Computed values

| Compound | System | Functional | Remark | Smallest-magnitude ¹¹⁹Sn A-tensor principal component [MHz] | Intermediate-magnitude principal value of the ¹¹⁹Sn hyperfine tensor [MHz] | tin-119 hyperfine tensor eigenvalue with the largest absolute value [MHz] |
|---|---|---|---|---|---|---|
| rutile SnO2 | complex of an O vacancy and Ga replacing Sn (V_O–Ga_Sn), charge +2, spin 1/2, about Cs symmetry, nucleus: Sn with 6 O at 2.04 to 2.08 Å, 4.7 Å from the atom with the most spin | HSE06 | the isotropic part lacks core polarization | 10.3 | 10.3 | 11.3 |